Relaxed structures from a DFT study of Cd on Ga's site at the threading edge (a-type) dislocation in GaN (P63mc)

They can include metastable forms and reference structures, such as a clean host or a free molecule. Learned potentials proposed many of the starting structures, and made any amorphous part.

The defect in the dipole's cell (CdGa339N340, charge -1), relaxed in r2SCAN:
680
Lattice="27.1075 0 -0.0001 1.6682 27.6389 -0.0003 0 0 10.3674" pbc="T T T"
Ga 19.455 0.192 0.004
Ga 22.809 0.2 0.001
Ga 16.066 0.335 0.005
Ga 26.213 0.361 0.003
Ga 2.517 0.543 0.003
Ga 12.674 0.521 0.003
Ga 5.918 0.695 0.002
Ga 9.283 0.689 0.002
Ga 17.822 2.949 0
Ga 21.137 2.901 0
Ga 24.46 2.951 0
Ga 0.726 3.098 0
Ga 14.467 3.094 0
Ga 4.144 3.293 0.001
Ga 11.064 3.297 0
Ga 7.608 3.464 0.002
Ga 27.404 8.532 -0.001
Ga 14.945 8.572 -0.001
Ga 13.768 17.248 0
Ga 4.549 17.354 -0.001
Ga 7.634 17.419 0
Ga 10.72 17.381 0.001
Ga 24.021 19.608 0.001
Ga 18.455 19.781 0.002
Ga 15.43 19.977 0.001
Ga 2.92 20.065 0
Ga 12.337 20.111 0.002
Ga 6.052 20.16 0.001
Ga 9.201 20.175 0.002
Ga 24.837 22.481 0.023
Ga 17.396 22.617 0.004
Ga 28.164 22.698 0.007
Ga 4.345 22.844 0
Ga 14.123 22.79 0
Ga 7.609 22.91 0
Ga 10.863 22.891 0
Ga 22.809 25.055 0.013
Ga 19.323 25.229 0.013
Ga 26.263 25.258 0.009
Ga 2.563 25.446 0.002
Ga 15.938 25.395 0.003
Ga 5.93 25.587 0.001
Ga 9.257 25.629 0.001
Ga 12.58 25.56 0.001
Ga 21.277 19.238 0.093
Ga 20.545 22.524 0.077
N 18.03 8.442 1.948
N 21.16 8.383 1.947
N 24.297 8.415 1.947
N 27.408 8.542 1.946
N 14.939 8.587 1.947
N 3.333 8.763 1.939
N 11.925 8.803 1.938
N 6.153 9.169 1.892
N 9.111 9.193 1.889
N 19.638 11.189 1.937
N 22.704 11.166 1.935
N 16.605 11.335 1.94
N 25.757 11.27 1.937
N 1.65 11.489 1.937
N 13.616 11.551 1.94
N 4.581 11.799 1.924
N 10.684 11.831 1.924
N 7.63 11.936 1.92
N 21.175 13.926 1.921
N 24.207 13.983 1.922
N 18.171 14.073 1.931
N 27.191 14.217 1.933
N 15.196 14.309 1.938
N 3.05 14.488 1.934
N 12.22 14.534 1.936
N 6.092 14.644 1.933
N 9.175 14.657 1.934
N 22.68 16.654 1.896
N 19.712 16.779 1.911
N 25.645 16.923 1.927
N 16.769 17.065 1.935
N 1.503 17.203 1.935
N 13.774 17.266 1.941
N 4.546 17.365 1.939
N 7.634 17.427 1.941
N 10.724 17.393 1.942
N 21.264 19.514 1.895
N 24.046 19.567 1.879
N 18.425 19.808 1.929
N 26.972 19.911 1.933
N 15.415 19.991 1.941
N 2.931 20.069 1.942
N 12.33 20.117 1.946
N 6.056 20.16 1.946
N 9.2 20.176 1.948
N 20.689 22.433 1.942
N 24.898 22.523 1.935
N 19.452 0.168 1.971
N 22.805 0.178 1.969
N 16.067 0.306 1.97
N 26.219 0.338 1.966
N 2.518 0.512 1.966
N 12.675 0.492 1.969
N 5.918 0.675 1.972
N 9.283 0.67 1.973
N 17.821 2.929 1.965
N 21.134 2.885 1.964
N 24.459 2.93 1.964
N 0.729 3.071 1.964
N 14.466 3.069 1.966
N 4.146 3.261 1.97
N 11.064 3.267 1.971
N 7.608 3.455 1.984
N 19.519 5.631 1.958
N 22.774 5.624 1.957
N 16.254 5.715 1.96
N 26.051 5.697 1.959
N 2.272 5.854 1.964
N 12.945 5.878 1.964
N 5.689 6.125 1.976
N 9.538 6.152 1.975
N 17.407 22.598 1.962
N 28.173 22.683 1.961
N 4.349 22.829 1.956
N 14.118 22.778 1.958
N 7.61 22.898 1.956
N 10.86 22.881 1.957
N 22.792 25.028 1.98
N 19.33 25.19 1.978
N 26.283 25.255 1.969
N 2.571 25.42 1.962
N 15.937 25.368 1.966
N 12.579 25.54 1.965
N 5.932 25.565 1.963
N 9.256 25.611 1.965
Ga 22.693 18.467 2.536
Cd 22.83 21.45 2.467
Ga 19.471 2.018 2.594
Ga 22.8 2.026 2.593
Ga 16.115 2.144 2.596
Ga 26.176 2.168 2.595
Ga 2.472 2.346 2.597
Ga 12.727 2.332 2.597
Ga 5.903 2.53 2.6
Ga 9.307 2.528 2.6
Ga 21.144 4.725 2.593
Ga 17.868 4.771 2.593
Ga 24.427 4.769 2.592
Ga 0.643 4.902 2.594
Ga 14.561 4.905 2.593
Ga 4.035 5.094 2.599
Ga 11.181 5.105 2.598
Ga 7.603 5.318 2.637
Ga 19.577 7.471 2.593
Ga 22.739 7.463 2.592
Ga 25.895 7.534 2.593
Ga 16.435 7.554 2.594
Ga 1.905 7.676 2.595
Ga 13.34 7.701 2.595
Ga 4.928 7.887 2.596
Ga 10.335 7.911 2.594
Ga 21.166 10.217 2.59
Ga 18.081 10.279 2.592
Ga 24.26 10.251 2.59
Ga 15.041 10.429 2.592
Ga 27.323 10.381 2.591
Ga 3.219 10.603 2.589
Ga 12.051 10.644 2.589
Ga 6.136 10.962 2.589
Ga 9.135 10.981 2.589
Ga 19.639 13.015 2.585
Ga 22.707 12.992 2.582
Ga 25.759 13.102 2.585
Ga 16.619 13.174 2.588
Ga 1.643 13.331 2.587
Ga 13.639 13.396 2.588
Ga 4.608 13.613 2.59
Ga 10.667 13.643 2.591
Ga 7.636 13.734 2.591
Ga 21.173 15.738 2.573
Ga 24.229 15.804 2.57
Ga 18.168 15.904 2.579
Ga 27.198 16.058 2.583
Ga 15.212 16.156 2.587
Ga 3.063 16.319 2.588
Ga 12.217 16.362 2.592
Ga 6.102 16.463 2.592
Ga 9.171 16.476 2.592
Ga 19.777 18.61 2.559
Ga 25.564 18.776 2.573
Ga 16.865 18.912 2.587
Ga 1.431 19.043 2.586
Ga 13.84 19.103 2.591
Ga 4.51 19.195 2.59
Ga 10.751 19.222 2.592
Ga 7.63 19.255 2.591
Ga 19.023 21.578 2.601
Ga 26.535 21.715 2.571
Ga 15.713 21.809 2.588
Ga 2.737 21.892 2.584
Ga 12.462 21.946 2.589
Ga 5.993 21.99 2.588
Ga 9.229 22.008 2.59
Ga 21.01 24.215 2.606
Ga 24.614 24.28 2.585
Ga 17.588 24.424 2.591
Ga 28.017 24.504 2.584
Ga 14.22 24.611 2.591
Ga 4.279 24.659 2.589
Ga 7.601 24.733 2.591
Ga 10.901 24.717 2.591
Ga 22.797 26.902 2.591
Ga 19.398 27.022 2.601
Ga 26.216 27.072 2.595
Ga 2.516 27.248 2.593
Ga 16.001 27.203 2.595
Ga 5.913 27.405 2.594
Ga 12.614 27.383 2.594
Ga 9.266 27.457 2.594
Ga 7.639 8.451 2.719
N 16.443 7.548 4.539
N 19.579 7.47 4.54
N 22.737 7.465 4.54
N 25.889 7.533 4.538
N 1.889 7.667 4.534
N 13.361 7.687 4.534
N 4.895 7.863 4.525
N 10.373 7.882 4.523
N 7.642 8.157 4.512
N 21.165 10.207 4.532
N 24.265 10.24 4.531
N 18.075 10.264 4.533
N 15.034 10.408 4.533
N 27.331 10.365 4.531
N 3.229 10.585 4.529
N 12.043 10.622 4.529
N 6.153 10.918 4.507
N 9.121 10.938 4.506
N 19.63 12.996 4.523
N 22.712 12.974 4.52
N 16.6 13.146 4.527
N 25.774 13.083 4.522
N 1.657 13.315 4.528
N 13.622 13.37 4.531
N 4.625 13.588 4.523
N 10.653 13.618 4.524
N 7.637 13.712 4.52
N 21.168 15.711 4.503
N 24.24 15.779 4.502
N 18.142 15.866 4.514
N 15.196 16.129 4.531
N 27.196 16.052 4.524
N 3.072 16.299 4.529
N 12.204 16.342 4.532
N 6.106 16.448 4.53
N 9.166 16.461 4.531
N 22.674 18.423 4.454
N 19.723 18.535 4.476
N 25.514 18.79 4.517
N 16.861 18.883 4.528
N 1.418 19.027 4.532
N 13.838 19.087 4.538
N 4.506 19.186 4.537
N 7.628 19.249 4.539
N 10.749 19.214 4.539
N 2.726 21.9 4.547
N 5.99 21.998 4.547
N 9.23 22.014 4.548
N 12.468 21.951 4.549
N 19.468 2.043 4.559
N 22.805 2.057 4.558
N 16.117 2.163 4.559
N 26.177 2.199 4.557
N 2.474 2.381 4.56
N 12.727 2.36 4.562
N 5.906 2.555 4.57
N 9.306 2.55 4.57
N 21.145 4.741 4.551
N 17.87 4.786 4.551
N 24.427 4.79 4.55
N 0.638 4.925 4.552
N 14.568 4.921 4.553
N 4.031 5.122 4.562
N 11.186 5.128 4.562
N 7.607 5.329 4.595
N 19.072 21.555 4.562
N 26.512 21.724 4.551
N 15.732 21.81 4.553
N 21.076 24.208 4.577
N 24.585 24.344 4.562
N 17.604 24.443 4.559
N 28.015 24.538 4.552
N 14.223 24.631 4.556
N 4.28 24.683 4.553
N 10.903 24.734 4.554
N 7.603 24.752 4.553
N 22.799 26.948 4.564
N 19.409 27.026 4.568
N 26.214 27.104 4.561
N 16.003 27.229 4.561
N 2.519 27.283 4.557
N 5.917 27.434 4.56
N 12.613 27.408 4.561
N 9.267 27.48 4.561
N 23.016 21.475 4.793
Ga 23.908 19.704 5.148
Ga 19.454 0.188 5.187
Ga 22.811 0.205 5.186
Ga 16.078 0.315 5.188
Ga 26.213 0.36 5.187
Ga 2.516 0.541 5.186
Ga 12.679 0.515 5.186
Ga 5.917 0.694 5.186
Ga 9.284 0.688 5.186
Ga 17.822 2.947 5.184
Ga 21.136 2.901 5.184
Ga 24.46 2.953 5.183
Ga 0.726 3.098 5.184
Ga 14.471 3.088 5.184
Ga 4.144 3.292 5.184
Ga 11.066 3.295 5.183
Ga 7.608 3.463 5.186
Ga 19.521 5.638 5.181
Ga 22.774 5.634 5.181
Ga 16.261 5.722 5.18
Ga 26.047 5.709 5.179
Ga 2.263 5.867 5.176
Ga 12.954 5.885 5.175
Ga 5.688 6.151 5.173
Ga 9.535 6.178 5.171
Ga 18.033 8.434 5.182
Ga 21.16 8.38 5.182
Ga 24.296 8.413 5.181
Ga 27.404 8.534 5.182
Ga 14.945 8.571 5.183
Ga 3.324 8.746 5.183
Ga 11.936 8.779 5.182
Ga 6.186 9.114 5.163
Ga 9.084 9.137 5.161
Ga 19.635 11.178 5.181
Ga 22.708 11.159 5.179
Ga 16.597 11.316 5.181
Ga 25.764 11.261 5.18
Ga 1.657 11.477 5.179
Ga 13.608 11.528 5.18
Ga 4.601 11.774 5.177
Ga 10.666 11.804 5.177
Ga 7.631 11.912 5.176
Ga 21.177 13.915 5.175
Ga 18.157 14.049 5.178
Ga 24.217 13.978 5.174
Ga 27.196 14.217 5.175
Ga 15.183 14.287 5.179
Ga 3.063 14.472 5.18
Ga 12.205 14.513 5.182
Ga 6.098 14.63 5.181
Ga 9.168 14.643 5.182
Ga 19.698 16.733 5.172
Ga 22.694 16.651 5.161
Ga 16.764 17.044 5.178
Ga 25.618 16.956 5.161
Ga 1.498 17.193 5.179
Ga 13.768 17.249 5.183
Ga 4.544 17.355 5.183
Ga 7.631 17.419 5.184
Ga 10.719 17.382 5.185
Ga 18.457 19.783 5.177
Ga 26.912 19.906 5.173
Ga 15.435 19.978 5.184
Ga 2.902 20.065 5.181
Ga 12.338 20.112 5.185
Ga 6.045 20.16 5.184
Ga 9.199 20.175 5.185
Ga 24.702 22.491 5.173
Ga 17.48 22.597 5.185
Ga 28.121 22.696 5.169
Ga 4.331 22.842 5.181
Ga 14.14 22.787 5.183
Ga 7.606 22.909 5.183
Ga 10.866 22.89 5.184
Ga 22.811 25.074 5.188
Ga 19.374 25.156 5.198
Ga 26.259 25.254 5.185
Ga 2.559 25.442 5.184
Ga 15.955 25.38 5.186
Ga 5.928 25.585 5.184
Ga 9.257 25.628 5.185
Ga 12.585 25.557 5.185
Ga 21.238 19.243 5.291
Ga 21.066 22.343 5.312
N 26.215 0.33 7.15
N 2.518 0.511 7.15
N 17.821 2.929 7.149
N 21.135 2.884 7.147
N 24.459 2.929 7.148
N 0.728 3.068 7.148
N 14.466 3.069 7.149
N 19.519 5.631 7.142
N 22.774 5.624 7.141
N 16.255 5.715 7.144
N 26.051 5.696 7.143
N 2.271 5.854 7.148
N 12.945 5.878 7.148
N 18.031 8.442 7.132
N 21.16 8.383 7.131
N 24.297 8.415 7.13
N 27.408 8.542 7.129
N 14.939 8.586 7.131
N 3.332 8.764 7.122
N 11.925 8.803 7.122
N 6.153 9.169 7.076
N 9.111 9.193 7.073
N 19.639 11.19 7.121
N 22.704 11.167 7.119
N 16.605 11.334 7.124
N 25.756 11.271 7.12
N 1.648 11.491 7.121
N 13.616 11.55 7.123
N 4.58 11.8 7.108
N 10.684 11.831 7.108
N 7.63 11.936 7.103
N 21.178 13.93 7.106
N 24.206 13.987 7.106
N 18.169 14.07 7.114
N 27.187 14.222 7.115
N 15.196 14.309 7.122
N 3.049 14.489 7.117
N 12.22 14.534 7.12
N 6.091 14.644 7.117
N 9.174 14.657 7.118
N 22.689 16.669 7.078
N 19.707 16.771 7.098
N 25.634 16.933 7.097
N 16.769 17.065 7.12
N 1.5 17.203 7.119
N 13.773 17.266 7.124
N 4.544 17.365 7.123
N 7.633 17.427 7.125
N 10.723 17.393 7.126
N 21.249 19.493 7.088
N 24.039 19.612 7.076
N 18.422 19.809 7.111
N 26.972 19.91 7.111
N 15.412 19.991 7.125
N 2.93 20.071 7.124
N 12.329 20.117 7.13
N 6.055 20.16 7.129
N 9.2 20.176 7.131
N 24.883 22.494 7.139
N 17.41 22.599 7.142
N 28.186 22.693 7.126
N 4.352 22.831 7.136
N 14.118 22.779 7.14
N 7.611 22.898 7.139
N 10.861 22.881 7.14
N 26.272 25.231 7.15
N 2.57 25.419 7.145
N 15.938 25.367 7.149
N 12.579 25.54 7.148
N 5.932 25.566 7.146
N 9.257 25.612 7.148
N 19.453 0.168 7.155
N 22.805 0.176 7.154
N 16.067 0.307 7.152
N 12.675 0.492 7.152
N 5.918 0.675 7.155
N 9.283 0.67 7.156
N 4.145 3.261 7.153
N 11.064 3.267 7.154
N 7.608 3.455 7.167
N 5.688 6.125 7.159
N 9.538 6.152 7.159
N 20.735 22.412 7.177
N 22.799 25.03 7.166
N 19.332 25.187 7.159
Ga 22.661 18.474 7.73
Ga 19.764 18.604 7.744
Ga 19.055 21.595 7.709
Ga 19.471 2.018 7.778
Ga 22.801 2.024 7.777
Ga 16.114 2.144 7.777
Ga 26.174 2.163 7.779
Ga 2.472 2.346 7.781
Ga 12.727 2.333 7.78
Ga 5.903 2.53 7.784
Ga 9.307 2.528 7.784
Ga 21.145 4.725 7.776
Ga 17.868 4.771 7.776
Ga 24.427 4.769 7.776
Ga 0.642 4.9 7.777
Ga 14.561 4.905 7.776
Ga 4.034 5.094 7.783
Ga 11.181 5.105 7.781
Ga 7.602 5.318 7.82
Ga 19.577 7.471 7.776
Ga 22.739 7.463 7.776
Ga 25.895 7.533 7.777
Ga 16.435 7.554 7.778
Ga 1.905 7.675 7.779
Ga 13.339 7.701 7.779
Ga 4.927 7.887 7.78
Ga 10.335 7.911 7.778
Ga 21.166 10.218 7.773
Ga 18.082 10.279 7.775
Ga 24.26 10.251 7.773
Ga 15.041 10.429 7.776
Ga 27.323 10.381 7.775
Ga 3.218 10.604 7.773
Ga 12.05 10.644 7.773
Ga 6.136 10.962 7.773
Ga 9.134 10.981 7.772
Ga 19.641 13.018 7.769
Ga 22.708 12.993 7.766
Ga 25.758 13.102 7.768
Ga 16.618 13.172 7.772
Ga 1.641 13.334 7.769
Ga 13.639 13.396 7.772
Ga 4.607 13.613 7.774
Ga 10.667 13.643 7.775
Ga 7.635 13.735 7.775
Ga 21.177 15.744 7.754
Ga 24.228 15.805 7.757
Ga 18.164 15.899 7.763
Ga 27.193 16.06 7.764
Ga 15.211 16.156 7.77
Ga 3.062 16.318 7.773
Ga 12.216 16.362 7.775
Ga 6.101 16.463 7.775
Ga 9.17 16.476 7.776
Ga 25.588 18.755 7.756
Ga 16.865 18.916 7.768
Ga 1.438 19.04 7.771
Ga 13.839 19.103 7.773
Ga 4.511 19.194 7.773
Ga 10.75 19.222 7.775
Ga 7.629 19.255 7.775
Ga 26.624 21.714 7.766
Ga 15.717 21.811 7.757
Ga 2.75 21.894 7.767
Ga 12.462 21.946 7.77
Ga 5.995 21.99 7.771
Ga 9.229 22.008 7.773
Ga 21.009 24.187 7.767
Ga 24.598 24.302 7.785
Ga 17.592 24.424 7.765
Ga 28.022 24.509 7.774
Ga 14.22 24.611 7.772
Ga 4.281 24.66 7.773
Ga 7.601 24.733 7.774
Ga 10.901 24.717 7.774
Ga 22.794 26.901 7.778
Ga 19.397 27.019 7.771
Ga 26.212 27.062 7.777
Ga 2.517 27.248 7.777
Ga 16.002 27.203 7.776
Ga 5.913 27.405 7.777
Ga 12.615 27.384 7.777
Ga 9.266 27.457 7.778
Ga 7.638 8.451 7.903
Ga 23.567 21.283 7.863
N 22.705 18.408 9.636
N 19.469 2.045 9.743
N 22.804 2.053 9.742
N 16.112 2.175 9.741
N 26.177 2.199 9.739
N 2.474 2.382 9.744
N 12.725 2.364 9.745
N 21.145 4.741 9.734
N 17.87 4.788 9.735
N 24.426 4.788 9.734
N 0.638 4.925 9.736
N 14.566 4.925 9.736
N 4.032 5.122 9.746
N 11.185 5.13 9.746
N 16.443 7.549 9.722
N 19.579 7.471 9.724
N 22.737 7.464 9.723
N 25.889 7.532 9.721
N 1.889 7.666 9.717
N 13.36 7.689 9.718
N 4.896 7.862 9.709
N 10.373 7.883 9.707
N 7.643 8.156 9.696
N 21.165 10.207 9.715
N 24.265 10.239 9.715
N 18.076 10.265 9.717
N 15.034 10.409 9.717
N 27.333 10.362 9.715
N 3.232 10.582 9.712
N 12.043 10.622 9.713
N 6.154 10.917 9.691
N 9.122 10.938 9.69
N 19.63 12.997 9.706
N 22.712 12.973 9.703
N 16.602 13.149 9.712
N 25.778 13.077 9.705
N 1.664 13.306 9.711
N 13.623 13.371 9.715
N 4.628 13.586 9.706
N 10.653 13.618 9.707
N 7.639 13.712 9.703
N 21.171 15.712 9.684
N 24.251 15.771 9.687
N 18.146 15.872 9.699
N 27.215 16.03 9.703
N 15.198 16.13 9.714
N 3.081 16.294 9.712
N 12.205 16.341 9.716
N 6.11 16.446 9.713
N 9.168 16.46 9.714
N 19.736 18.554 9.669
N 25.596 18.729 9.679
N 16.864 18.889 9.712
N 1.449 19.018 9.714
N 13.837 19.086 9.721
N 4.519 19.184 9.72
N 7.633 19.248 9.722
N 10.75 19.213 9.723
N 23.411 21.337 9.731
N 18.984 21.586 9.713
N 26.611 21.714 9.722
N 15.705 21.811 9.729
N 2.753 21.901 9.729
N 5.999 21.998 9.73
N 9.231 22.014 9.731
N 12.462 21.95 9.732
N 21.01 24.26 9.748
N 24.593 24.34 9.744
N 17.582 24.458 9.743
N 28.023 24.538 9.738
N 14.216 24.634 9.739
N 4.284 24.685 9.737
N 10.901 24.735 9.738
N 7.604 24.752 9.737
N 19.394 27.062 9.743
N 26.216 27.104 9.741
N 15.996 27.239 9.743
N 2.521 27.286 9.741
N 5.918 27.435 9.743
N 12.61 27.411 9.744
N 9.267 27.481 9.744
N 5.906 2.556 9.754
N 9.305 2.552 9.754
N 7.607 5.329 9.779
N 22.794 26.935 9.752
Ga 6.187 9.113 10.346
Ga 9.084 9.137 10.344
Ga 22.702 16.638 10.349
Ga 19.522 5.639 10.365
Ga 22.774 5.634 10.365
Ga 16.26 5.723 10.363
Ga 26.047 5.708 10.363
Ga 2.263 5.866 10.36
Ga 12.953 5.887 10.358
Ga 5.689 6.15 10.357
Ga 9.534 6.179 10.355
Ga 18.033 8.435 10.366
Ga 21.16 8.38 10.365
Ga 24.296 8.412 10.365
Ga 3.325 8.744 10.366
Ga 11.936 8.781 10.365
Ga 19.635 11.179 10.364
Ga 22.708 11.158 10.363
Ga 16.597 11.318 10.365
Ga 25.766 11.258 10.364
Ga 1.659 11.472 10.363
Ga 13.608 11.529 10.364
Ga 4.602 11.772 10.36
Ga 10.667 11.804 10.361
Ga 7.632 11.912 10.359
Ga 21.177 13.915 10.358
Ga 24.22 13.971 10.359
Ga 18.159 14.052 10.362
Ga 27.204 14.204 10.36
Ga 15.184 14.288 10.363
Ga 3.066 14.468 10.363
Ga 12.206 14.513 10.366
Ga 6.099 14.629 10.365
Ga 9.169 14.643 10.365
Ga 19.704 16.739 10.355
Ga 25.646 16.925 10.361
Ga 16.764 17.046 10.361
Ga 1.508 17.186 10.362
Ga 26.95 19.893 10.365
